[EAM (force field)] WCo3PtPd3 intermetallic (space group P-4m2): stiffness matrix element C44 = 96.10 GPa, ν_H = 0.400, polycrystalline longitudinal sound velocity = 4.661 km/s, shear sound speed (polycrystalline) = 1.901 km/s, elastic-constant Debye temperature T_D = 267.7 K
[rev-vdW-DF2] SnMg2GeO4 (space group Cm), -3% uniaxial strain parallel to [100]: CBM effective mass = 1.84 mₑ
[PBEsol] GaMnTe2I (space group P2/m) (remark: doubtful: it relaxed to a cell whose proportions differ from the given one's by over 8%): calculated VBM–CBM gap = 0.00 eV
[PBEsol] SrZn2N2 (space group P2/m), +1.6% uniaxial strain along [100], other dimensions held: average DOS within approximately ±0.2 eV of the Fermi level = 0.208 states/eV per atom, strain energy per atom = 1.239 meV atom⁻¹, uniaxial stress (tension positive) = 2.052 GPa